DFT results

ReCu₃Al₂ (No. 129); r²SCAN+rVV10; net magnetic moment 0.00 μB/atom
LiBH4 (F-43m); r2SCAN; volume 8.3 Å³/atom
Sr₄NiAu (No. 26); r2SCAN; width of the clear window above the lowest plasmon 0.00 eV; width of the hyperbolic range of photon energy 0.00 eV; chroma C* 5; lightness L* 79; redness a* 5; yellowness b* 1
RbCu₄S₃ (No. 63); r²SCAN+rVV10, from the Fermi surface; mean plasma frequency 2.16 eV
NaBePO4 (R3c); r²SCAN+rVV10; net magnetic moment 0.00 μB/atom
NaLi2AgSe2 (Ibam); HSE06; theoretical band gap 3.10 eV
VWP₂ (No. 44), wavelength: 633, thickness: 10; PBEsol; least plasma energy over polarisations 4.01 eV; reflectance at 633 nm 52 %; plasmonic quality −ε1/ε2 at 633 nm 0.00; lightness L* 77; redness a* -1; yellowness b* 6
NiMnIn₂O₆ (No. 146); r²SCAN+U; density-of-states mass of the electrons 2.92 mₑ; electrons' least distance to the next band, among the states near their edge 0.58 eV; electron mass in the lightest direction 1.13 mₑ; electron mass in the heaviest direction 1.60 mₑ; electrons' distance to the next band at their edge 0.86 eV; density-of-states mass of the holes 3.91 mₑ